Simulation summary

Calculations on the gas-phase ion-pair formation e⁻ + RhF2(OH) → RhF2⁺ + OH⁻ + e⁻ with B2GP-PLYP-D3(BJ)//ωB97X-D3(BJ) (remark: not checked against measurements) yield a thermochemical threshold at 0 K of 11.03 eV.
With PBEsol, we obtain for the band of the Si-P stretch of PH2 bonded to Si (mixed with the motion of the slab's own bonds; one mode per cell) at the reacting site after the step PH3(g) → PH2* + H* (at the two atoms of one dimer (bare Si and bare Ge)) on bare silicon (001) surface with a 2×1 reconstruction (simulation cell of 2.4 nm²) (remark: the product may have lower forms) an average length of the stretching bonds of 2.272 Å.